First-principles data

Compound  System  Theory  Remark  Average Zn 2p chemical shift at 25 zinc sites from the mean zinc binding energy in the defect-free film [eV]  Lowest Zn 2p binding energy shift among 25 Zn sites with respect to the Zn average in the defect-free film [eV]  Zn 2p core-level shift (CLS) from the mean Zn 2p BE of the defect-free film, maximum across the 25 sites that are Zn [eV]  Average Zn 2p chemical shift for zinc bonded to 3 O (3 sites, relative to the mean zinc binding energy in the defect-free film) [eV]  Average Zn 2p chemical shift for zinc bonded to 4 O (21 sites, relative to the mean zinc binding energy in the defect-free film) [eV]
amorphous In-Zn-O with In:Zn = 1:5  metal atom (of those within 4 Å) whose 1s level changes most at interstitial H (charge +1)  r2SCAN ΔSCF  not checked against measurements; a learned potential made the glass; without the cell's charged background, about 0.2 eV higher per unit of positive charge; some sites include a lasting rearrangement of the glass  0.18  -0.37  0.85  0.60  0.13